Computed values

WRh (Pmma) / r2SCAN / compression modulus 313 GPa